| compound | space group | case | theory | result |
|---|---|---|---|---|
| CrKCs2Br6(110) surface | Fm-3m | 11.8 Å film | GGA-PBEsol | electron affinity χ 4.29 eV |
| BiAgSrSe3 | P21/m | - | r2SCAN meta-GGA | formation energy per atom -0.98 eV atom⁻¹ |